Simulation summary

Ag₅Al₃ intermetallic [R3m, No. 160], substitutional Cd impurity at the Ag site (Cd_Ag) (site 4 of 5), site fraction 1/20 by r2SCAN meta-GGA (remark: doubtful) => ΔE_sub 0.00 eV
Cd₂SSe [Pmm2, No. 25], substitutional Bi impurity at the S site (Bi_S) (site 2 of 2), site fraction 1/6 by MACE-MPA-0 (machine-learned potential) => ΔE_sub 1.89 eV